r2SCAN+U run on LiCrP2O7 (P21) finished: square root of the a-axis mean-square displacement of P at 298 K = 0.064 angstrom, square root of the b-axis mean-square displacement of P at 298 K = 0.067 angstrom, square root of the c-axis mean-square displacement (MSD) of P at 298 K = 0.065 angstrom, square root of the a-axis mean-square displacement of O at 298 K = 0.090 angstrom, square root of the b-axis mean-square displacement of O at 298 K = 0.085 angstrom, square root of the c-axis mean-square displacement (MSD) of O at 298 K = 0.093 angstrom
r2SCAN run on PbGa2O4 (Ama2) finished: square root of the a-axis mean-square displacement of Pb at 298 K = 0.114 angstrom, square root of the b-axis mean-square displacement of Pb at 298 K = 0.091 angstrom, square root of the c-axis mean-square displacement (MSD) of Pb at 298 K = 0.101 angstrom, square root of the a-axis mean-square displacement of Ga at 298 K = 0.088 angstrom, square root of the b-axis mean-square displacement of Ga at 298 K = 0.086 angstrom, square root of the c-axis mean-square displacement (MSD) of Ga at 298 K = 0.077 angstrom
r2SCAN+rVV10 run on Ba2BiMnS5 (Cmc21) finished: square root of the a-axis mean-square displacement of Ba at 298 K = 0.090 angstrom, square root of the b-axis mean-square displacement of Ba at 298 K = 0.117 angstrom, square root of the c-axis mean-square displacement (MSD) of Ba at 298 K = 0.110 angstrom, square root of the a-axis mean-square displacement of Bi at 298 K = 0.110 angstrom, square root of the b-axis mean-square displacement of Bi at 298 K = 0.106 angstrom, square root of the c-axis mean-square displacement (MSD) of Bi at 298 K = 0.113 angstrom
r2SCAN run on NaEuCu2F8 (I422) finished: square root of the c-axis mean-square displacement (MSD) of Na at 298 K = 0.123 angstrom, rms displacement of Na perpendicular to c at 298 K = 0.114 angstrom, square root of the c-axis mean-square displacement (MSD) of Eu at 298 K = 0.075 angstrom, rms displacement of Eu perpendicular to c at 298 K = 0.083 angstrom, square root of the c-axis mean-square displacement (MSD) of Cu at 298 K = 0.086 angstrom, rms displacement of Cu perpendicular to c at 298 K = 0.098 angstrom
r2SCAN run on ZnInF6 (R-3) finished: square root of the c-axis mean-square displacement (MSD) of Zn at 298 K = 0.087 angstrom, rms displacement of Zn perpendicular to c at 298 K = 0.096 angstrom, square root of the c-axis mean-square displacement (MSD) of In at 298 K = 0.089 angstrom, rms displacement of In perpendicular to c at 298 K = 0.101 angstrom, square root of the c-axis mean-square displacement (MSD) of F at 298 K = 0.132 angstrom, rms displacement of F perpendicular to c at 298 K = 0.128 angstrom
r2SCAN+rVV10 run on ordered CdSnSb1.5P0.5 (C2) finished: square root of the a-axis mean-square displacement of Sb at 298 K = 0.124 angstrom, square root of the b-axis mean-square displacement of Sb at 298 K = 0.118 angstrom, square root of the c-axis mean-square displacement (MSD) of Sb at 298 K = 0.118 angstrom, square root of the a-axis mean-square displacement of P at 298 K = 0.109 angstrom, square root of the b-axis mean-square displacement of P at 298 K = 0.114 angstrom, square root of the c-axis mean-square displacement (MSD) of P at 298 K = 0.115 angstrom
r2SCAN+rVV10 run on IO2F (P212121) finished: square root of the a-axis mean-square displacement of I at 298 K = 0.099 angstrom, square root of the b-axis mean-square displacement of I at 298 K = 0.090 angstrom, square root of the c-axis mean-square displacement (MSD) of I at 298 K = 0.085 angstrom, square root of the a-axis mean-square displacement of O at 298 K = 0.118 angstrom, square root of the b-axis mean-square displacement of O at 298 K = 0.116 angstrom, square root of the c-axis mean-square displacement (MSD) of O at 298 K = 0.113 angstrom
r2SCAN run on Y3AuS6 (P-1) finished: square root of the a-axis mean-square displacement of Y at 298 K = 0.090 angstrom, square root of the b-axis mean-square displacement of Y at 298 K = 0.103 angstrom, square root of the c-axis mean-square displacement (MSD) of Y at 298 K = 0.104 angstrom, square root of the a-axis mean-square displacement of Au at 298 K = 0.088 angstrom, square root of the b-axis mean-square displacement of Au at 298 K = 0.075 angstrom, square root of the c-axis mean-square displacement (MSD) of Au at 298 K = 0.078 angstrom
r2SCAN run on SrN (C2/m) finished: square root of the a-axis mean-square displacement of Sr at 298 K = 0.092 angstrom, square root of the b-axis mean-square displacement of Sr at 298 K = 0.090 angstrom, square root of the c-axis mean-square displacement (MSD) of Sr at 298 K = 0.090 angstrom, square root of the a-axis mean-square displacement of N at 298 K = 0.105 angstrom, square root of the b-axis mean-square displacement of N at 298 K = 0.107 angstrom, square root of the c-axis mean-square displacement (MSD) of N at 298 K = 0.106 angstrom
r2SCAN run on AgCuF4 (P21/c) finished: square root of the a-axis mean-square displacement of F at 298 K = 0.126 angstrom, square root of the b-axis mean-square displacement of F at 298 K = 0.133 angstrom, square root of the c-axis mean-square displacement (MSD) of F at 298 K = 0.140 angstrom
r2SCAN+rVV10 run on CuHgInTe3 (Cm) finished: square root of the a-axis mean-square displacement of Cu at 298 K = 0.147 angstrom, square root of the b-axis mean-square displacement of Cu at 298 K = 0.138 angstrom, square root of the c-axis mean-square displacement (MSD) of Cu at 298 K = 0.151 angstrom, square root of the a-axis mean-square displacement of Hg at 298 K = 0.157 angstrom, square root of the b-axis mean-square displacement of Hg at 298 K = 0.182 angstrom, square root of the c-axis mean-square displacement (MSD) of Hg at 298 K = 0.172 angstrom
r2SCAN+U run on MnSnO4 (I-4m2) finished: square root of the c-axis mean-square displacement (MSD) of Mn at 298 K = 0.056 angstrom, rms displacement of Mn perpendicular to c at 298 K = 0.064 angstrom, square root of the c-axis mean-square displacement (MSD) of Sn at 298 K = 0.060 angstrom, rms displacement of Sn perpendicular to c at 298 K = 0.056 angstrom, square root of the c-axis mean-square displacement (MSD) of O at 298 K = 0.068 angstrom, rms displacement of O perpendicular to c at 298 K = 0.094 angstrom